r2SCAN with spin-orbit coupling gives lithium zinc antimonide (LiZnSb) (space group No. 216) a r2SCAN spin splitting at the conduction band minimum of 0.000 meV, a r2SCAN spin splitting at the valence band maximum of 0.000 meV, an energy separation between the valence-band maximum and the split-off band in r2SCAN of 0.682 eV, a linear-in-k spin-splitting parameter of the conduction band edge from r²SCAN of 0.00 eV Å and a valley splitting energy at the top of the valence band with the r2SCAN meta-GGA of 0.000 meV.
r2SCAN with spin-orbit coupling gives NaLaGeI$_6$ (space group No. 149) a r2SCAN spin splitting at the conduction band minimum of 26 meV, a uniaxial share of the spin texture around the valence band maximum, calculated with r2SCAN of 49 %, a r2SCAN spin splitting at the valence band maximum of 52 meV, a Rashba spin-orbit coupling strength at the top of the valence band in r2SCAN of 0.30 eV Å and a valley splitting energy at the top of the valence band with the r2SCAN meta-GGA of 0.000 meV.
r2SCAN with spin-orbit coupling gives K$_2$CdSnO$_4$ (space group No. 5) a r2SCAN spin splitting at the conduction band minimum of 0.000 meV, a r2SCAN spin splitting at the valence band maximum of 0.000 meV, a Rashba coupling strength α$_R$ at the bottom of the conduction band in r2SCAN of 0.02 eV Å, a Rashba spin-orbit coupling strength at the top of the valence band in r2SCAN of 0.02 eV Å and a valley splitting energy at the top of the valence band with the r2SCAN meta-GGA of 0.000 meV.
r2SCAN with spin-orbit coupling predicts that half-Heusler TiIrAs (space group No. 216) has a r2SCAN spin splitting at the conduction band minimum of 0.000 meV, a r2SCAN spin splitting at the valence band maximum of 1 meV, an energy separation between the valence-band maximum and the split-off band in r2SCAN of 0.569 eV, a Rashba coupling strength α$_R$ at the bottom of the conduction band in r2SCAN of 0.01 eV Å and a valley splitting energy at the top of the valence band with the r2SCAN meta-GGA of 0.000 meV.
r2SCAN with spin-orbit coupling gives Cs$_3$TlBr$_4$ (space group No. 25) a r2SCAN spin splitting at the conduction band minimum of 1 meV, a r2SCAN spin splitting at the valence band maximum of 27 meV, a Rashba coupling strength α$_R$ at the bottom of the conduction band in r2SCAN of 0.09 eV Å and a valley splitting energy at the top of the valence band with the r2SCAN meta-GGA of 27 meV.
r2SCAN with spin-orbit coupling gives Li$_2$YSbS$_4$ (space group No. 5) a r2SCAN spin splitting at the conduction band minimum of 206 meV, a uniaxial share of the spin texture around the valence band maximum, calculated with r2SCAN of 95 %, a r2SCAN spin splitting at the valence band maximum of 54 meV, a linear-in-k spin-splitting parameter of the conduction band edge from r²SCAN of 2.61 eV Å and a linear spin-splitting coefficient at the valence band maximum (r2SCAN) of 1.32 eV Å.
r2SCAN with spin-orbit coupling predicts that chalcopyrite silver aluminum diselenide has a r2SCAN spin splitting at the conduction band minimum of 0.000 meV, a Rashba coupling strength α$_R$ at the bottom of the conduction band in r2SCAN of 0.03 eV Å and a valley splitting energy at the top of the valence band with the r2SCAN meta-GGA of 0.000 meV.
r2SCAN with spin-orbit coupling predicts that TlHgF (space group P4mm) has a r2SCAN spin splitting at the conduction band minimum of 31 meV, a uniaxial share of the spin texture around the valence band maximum, calculated with r2SCAN of 50 %, a r2SCAN spin splitting at the valence band maximum of 4 meV, a Rashba spin-orbit coupling strength at the top of the valence band in r2SCAN of 0.31 eV Å and a valley splitting energy at the top of the valence band with the r2SCAN meta-GGA of 0.000 meV.